DFT results

At the r²SCAN shifted to the HSE06 gap + spin-orbit coupling level, Bi3O4F [C2/c] shows a refractive index along the b axis at 589 nm of 2.29, a n(589 nm) at 4° from the a axis of 2.32 and a refractive index at 589 nm for light polarized nearly perpendicular to the ab plane of 2.39. At the r²SCAN shifted to the HSE06 gap level, Ba₂NbO₃N [Immm, no. 71] shows an index of refraction along a at a wavelength of 589 nm of 2.19, a refractive index along the b axis at 589 nm of 3.34 and a refractive index along the c axis at 589 nm of 2.34. At the r²SCAN shifted to the HSE06 gap level, BaPoTeO₆ [P312, no. 149] shows a n(E ⊥ c) at 589 nm of 2.09 and a refractive index along the c axis at 589 nm of 1.94. According to r²SCAN shifted to the HSE06 gap, RbBa3BiO6 [R-3c] has a n(E ⊥ c) at 589 nm of 2.05 and a refractive index along the c axis at 589 nm of 2.02. At the r²SCAN+rVV10 shifted to the HSE06 gap level, lutetium tribromide [C2/m, no. 12] shows an index of refraction at 589 nm for light polarized perpendicular to the ab-plane of 1.91, an index of refraction along a at a wavelength of 589 nm of 1.94 and a refractive index along the b axis at 589 nm of 1.94. According to r²SCAN+U shifted to the HSE06 gap, RbK₂CoO₄ [I4̄2m, no. 121] has a n(E ⊥ c) at 589 nm of 2.26 and a refractive index along the c axis at 589 nm of 1.87. According to r²SCAN+rVV10 shifted to the HSE06 gap, Li2PaSe3 [Immm] has an index of refraction along a at a wavelength of 589 nm of 2.69, a refractive index along the b axis at 589 nm of 2.60 and a refractive index along the c axis at 589 nm of 2.55. According to r²SCAN+rVV10 shifted to the HSE06 gap, C4H6CdClN3O3S [P-1] has an index of refraction at 589 nm for light polarized 25° from the c-axis of 1.64, a principal refractive index at 589 nm (16° from b) of 1.77 and a n(589 nm) at 39° from the a axis of 1.78. At the r²SCAN+U+rVV10 shifted to the HSE06 gap level, Rb₂CoCl₅ [P2/m, no. 10] shows an index of refraction along a at a wavelength of 589 nm of 1.78, a refractive index along the c axis at 589 nm of 2.54 and a refractive index along the b axis at 589 nm of 2.57. According to r²SCAN+U+rVV10 shifted to the HSE06 gap, CsLiFe₂Cl₆ [P1, no. 1] has a principal refractive index at 589 nm (42° from b) of 1.68, a n(589 nm) at 5° from the a axis of 1.70 and an index of refraction at 589 nm for light polarized 15° from the c-axis of 1.71. According to r²SCAN+U shifted to the HSE06 gap, ZnMo₈O₁₀ [I4₁, no. 80] has a n(E ⊥ c) at 589 nm of 3.41 and a refractive index along the c axis at 589 nm of 3.74. At the r²SCAN+U shifted to the HSE06 gap level, ilvaite (CaFe₃Si₂O₈(OH)) [Pnma, no. 62] shows an index of refraction along a at a wavelength of 589 nm of 1.88, a refractive index along the b axis at 589 nm of 0.38 and a refractive index along the c axis at 589 nm of 1.88. In the lab, it shows a refractive index of 1.883 (ilvaite, at 589 nm, greatest principal value). At the r²SCAN shifted to the HSE06 gap level, Ca₂InIrO₆ [P2₁/c, no. 14] shows an index of refraction at 589 nm for light polarized 38° from the c-axis of 2.20, a principal refractive index at 589 nm (33° from b) of 2.48 and a n(589 nm) at 31° from the a axis of 2.68. At the r²SCAN+rVV10 shifted to the HSE06 gap level, C₅H₅CuIN₃O [C2/c, no. 15] shows a refractive index along the b axis at 589 nm of 1.87, a refractive index along the c axis at 589 nm of 2.11 and a refractive index n at 589 nm for polarisation normal to (100) of 2.34. At the r²SCAN shifted to the HSE06 gap level, Ca2PaS4 [Pbam] shows an index of refraction along a at a wavelength of 589 nm of 2.32, a refractive index along the b axis at 589 nm of 2.37 and a refractive index along the c axis at 589 nm of 2.35. According to r²SCAN+U+rVV10 shifted to the HSE06 gap, C₂H₇Cl₂MnNO₂ [C2/c, no. 15] has an index of refraction at 589 nm for light polarized perpendicular to the ab-plane of 1.62, an index of refraction along a at a wavelength of 589 nm of 1.64 and a refractive index along the b axis at 589 nm of 1.72. According to r²SCAN shifted to the HSE06 gap, Mg3PuZr2N6 [C2/m] has an index of refraction at 589 nm for light polarized 38° from the c-axis of 2.76, a n(589 nm) at 49° from the a axis of 3.45 and a refractive index along the b axis at 589 nm of 3.68. According to r²SCAN shifted to the HSE06 gap, Mg3P2 [P42/nmc] has a n(E ⊥ c) at 589 nm of 2.78 and a refractive index along the c axis at 589 nm of 2.76. At the r²SCAN+rVV10 shifted to the HSE06 gap level, NiS₆F₂ [C2/m, no. 12] shows an index of refraction at 589 nm for light polarized 9° from the c-axis of 2.07, a refractive index along the b axis at 589 nm of 2.32 and a refractive index nearly perpendicular to (100) at a wavelength of 589 nm of 2.68. At the r²SCAN+rVV10 shifted to the HSE06 gap level, C₁₄H₁₅FO₃S [P1̄, no. 2] shows an index of refraction at 589 nm for light polarized 17° from the c-axis of 1.60, a n(589 nm) at 16° from the a axis of 1.80 and an index of refraction at 589 nm for light polarized almost perpendicular to the ac-plane of 1.88. At the r²SCAN+rVV10 shifted to the HSE06 gap level, Pb₅SeS₄ [I4/mmm, no. 139] shows a n(E ⊥ c) at 589 nm of 4.68 and a refractive index along the c axis at 589 nm of 4.67. At the r²SCAN+rVV10 shifted to the HSE06 gap level, K₂Na₂HgSb₂ [R3̄m, no. 166] shows a n(E ⊥ c) at 589 nm of 2.53 and a refractive index along the c axis at 589 nm of 3.86. At the r²SCAN+rVV10 shifted to the HSE06 gap level, C₈H₁₅Cl₃N₂O₄ [P2₁, no. 4] shows a n(589 nm) at 44° from the a axis of 1.62, a refractive index along the b axis at 589 nm of 1.65 and an index of refraction at 589 nm for light polarized 36° from the c-axis of 1.68. According to r²SCAN+rVV10 shifted to the HSE06 gap, Cs₂MgCd₂Te₄ [C2/m, no. 12] has a refractive index at 589 nm for light polarized nearly perpendicular to the ab plane of 2.60, a refractive index along the b axis at 589 nm of 2.67 and a n(589 nm) at 3° from the a axis of 2.77.